DFT results

## trigonal PuRhPbO6 in P-31c
r²SCAN results
formation energy from the elements: -1.74 eV/atom

## Zr4SnC2Se in P-6m2
r²SCAN results
formation energy from the elements: -1.13 eV/atom

## monoclinic Ru5Si3 in Cm
r²SCAN results
formation energy from the elements: -0.42 eV/atom

## tetragonal CeTl2KOF5 in I4mm
r²SCAN results
formation energy from the elements: -2.84 eV/atom

## trigonal NaRbAsH in P3m1
r2SCAN+rVV10 results
formation energy from the elements: -0.45 eV/atom

## monoclinic PaYNa2S4 in P2/m
r²SCAN results
formation energy from the elements: -1.90 eV/atom

## monoclinic MnGeF6 in P2_1/c
r2SCAN+U results
formation energy from the elements: -2.82 eV/atom

## Zn3BeTe4 in P-43m
r2SCAN+rVV10 results
formation energy from the elements: -0.50 eV/atom

## tetragonal Ga5Co4V in P4/mmm
r²SCAN results
formation energy from the elements: -0.19 eV/atom

## Na2Lu3(TeO3)4I3 in P2/c
r²SCAN results
formation energy from the elements: -2.05 eV/atom

## monoclinic IrGaSr3O7 in Cm
r²SCAN results
formation energy from the elements: -2.27 eV/atom

## Sr2Bi2CuO6 in Cccm
r2SCAN+U+rVV10 results
formation energy from the elements: -1.91 eV/atom